- low-density a-InGaZnO4 (ρ = 5.24 g/cm³), O atom (neighbours Ga at 1.86 Å (which has 4 O), Ga at 1.90 Å (4 O), Zn at 2.03 Å (4 O), Zn at 2.27 Å (4 O)), defect-free, quenched sample 7: r²SCAN ΔSCF (remark: not checked against measurements; a learned potential made the glass) O 1s core-level shift (CLS) from the mean O binding energy in the pristine film 0.62 eV